Simulation summary

formula  space group  case  method  remark  result
Sc2SbS  R3m  (11-20) surface, 3.7 Å film  r2SCAN+SOC  -  WF 3.98 eV
tetragonal CuCo2Te4  I41/amd, no. 141  P substitutional on Te, 1 out of 16  OFR2  -  near-Fermi-level density of states (DOS, window half-width ≈ 0.4 eV) 0.410 states/eV per atom
cubic Ti3HfCN3  Pm-3m, no. 221  neutral N on the C site, supercell size: 32 atoms, reference: pure elements  HSE06 hybrid DFT  doubtful: it includes the strain energy of another functional's geometry  formation enthalpy -1.31 eV
monoclinic In2Ga2Al3N7  Cm, no. 8  B substitutional on Al (site 3 of 3), 1 out of 6  HSE06 hybrid DFT  doubtful: it includes the strain energy of another functional's geometry  energy of substitution 2.76 eV